Simulation summary

Formula; Theory; Remark; Segregation energy relative to the most stable site in bulk W (negative = favourable) [eV]
Cl migration along a Σ3 [1-10](112) symmetric tilt boundary of bcc-W; RPBE; "the same calculation in r2SCAN missed its lab check; metastable, as the host can rebuild around the defect"; -0.76